compound & space group & method & result \\
\hline
BaCeAc₃O₇ & R3m & r2SCAN & largest atom-resolved magnetic moment 0.90 Bohr magnetons; μ_0M_s 0.00 T \\
Sr3MnTc2O8 & Pmc21 & r²SCAN+U & largest atom-resolved magnetic moment 3.92 Bohr magnetons; μ_0M_s 0.00 T; E(lowest non-FM order) − E(FM) -267 meV per magnetic atom \\